| formula | space group | case | functional | remark | result |
|---|---|---|---|---|---|
| amorphous In-Ga-Zn oxide (In:Ga:Zn = 1:4:1) | - | O atom (bonded to 3 Ga; 3.45 Å from the defect) at interstitial H (charge -1; as a hydroxyl; nearest metals Ga at 2.4 Å, Ga at 2.6 Å, Zn at 2.7 Å, Ga at 2.8 Å and In at 3.0 Å) | HSE06 on r2SCAN geometries | such values missed their lab check; a learned potential made the glass; it may ionize in a larger cell; metals trap two of the electrons, and in HSE06 such forms are almost never as stable as charge +1 | ¹⁷O NMR quadrupolar coupling parameter C_Q 5.38 MHz |
| hydroxylated α-Al₂O₃(0001) surface with 15.3 bridging OH groups per nm² | - | band of the bend of OH bonded to two Al (mixed with the bend of OH bonded to two Al and Ru; the lower in wavenumber of 2 such; one mode per cell) at the reacting site after the step O-H* + Ru(EtCp)2 → O-Ru(EtCp)* + EtCpH, cell covering 1.4 square nanometres | r2SCAN+rVV10 | such values missed their lab check in r2SCAN+rVV10; the product may have lower forms; less sure, as it couples to atoms that were held | harmonic wavenumber 595 cm-1 |
| clean AlN(101̄0) surface | - | ordered monolayer of the amine C18H39N (R-NH2 → RNH2*, R = octadecyl), Γ = 2.59 molecules nm⁻², 2/cell | rev-vdW-DF2 | this kind of calculation missed its lab check; protons moved, so the layer isn't quite the equation's product | molecular layer thickness, taken as the vertical distance from the uncoated surface's top atom to the layer's top atom, H not counted 12.6 Å |
| SnS-type monolayer SnSiS₂ with Si and S in the upper half and Sn and S in the lower half | - | diagonally polarized form, fully relaxed | LDA | not checked against measurements; the gap closes away from the polar form, so it's sensitive to the k-mesh | energy relative to the polar phase 55.32 meV per 4-atom cell |
| α-cristobalite SiO₂(101) surface with a single-silanol density of 4.9 nm⁻² | - | reaction OH* + CF3COOH → O2CCF3* + H2O (surface group's replacement), cell cross-section 1.63 nm² parallel to the surface | r2SCAN+rVV10 | not checked against measurements; a higher saddle may lie on the way; the saddle covers only a later part of the step; the saddle covers only part of the step | ΔE‡_rev (adsorbed products) 0.64 eV |
| Si(111) whose top-layer Si atoms each carry one F | - | etch step (*Si)SiF3 + Br(g) → *Si• + SiBrF3(g) (Br• breaking the last Si-Si back bond; once the site has reacted with 2 F2), simulation cell with a 1.15 nm² cross-section parallel to the surface | HSE06-D3(BJ)//r2SCAN+rVV10 with a ωB97M-V cluster correction | not checked against measurements; an adsorbed atom starts beneath the surface; without the halogen atom's spin-orbit coupling | ΔE_ads before reaction (negative if bound) -0.12 eV; overall reaction energy, separated reactants to separated products -2.08 eV |
| the reaction RuF5* + B* → RuF4* + BF* on Ru(0001) precovered with 23.6 B per nm² | - | 1.02 nm² cell | r2SCAN+rVV10//rev-vdW-DF2 | the same calculation in rev-vdW-DF2 missed its lab check on clean surfaces' barriers; the layer has a lower arrangement that the search missed; the surface itself rearranges; the search may have missed a lower arrangement of the layer; only an estimate, as no saddle converged; the top lies below the separated reactants or products | transition-state energy relative to that on the clean surface, both referenced to the gas phase -1.01 eV |
| HfZrO₄ (hafnium zirconium oxide) | Pc | Y_{Hf}-Mg_{Hf} associate, ferroelectric orthorhombic phase with alternating (001) planes of Hf and Zr, q = -1 | r²SCAN | such values missed their lab check | O 1s BE(defective) − BE(pristine), initial state only, single atom, higher-valued of 2 kinds of site at 3.9 Å from the defect centre -0.27 eV; O 1s XPS binding energy shift from the pristine host (initial-state approximation, one atom 4.1 Å away from the defect center) -0.26 eV |